compound, case, method, remark, quadrupole coupling C_Q of ¹¹⁵In [MHz]
amorphous In₂O₃, "In atom (bonded to 5 O; 3.81 Å from the defect) at an O vacancy (charge +2; the missing O was bonded to 3 In; nearest metals In at 2.2 Å, In at 2.4 Å, In at 2.6 Å, In at 3.2 Å and In at 3.6 Å)", LAK on r2SCAN geometries, "such values missed their lab check, which had only other elements; a learned potential made the glass; the sign means little, as η is near 1", -216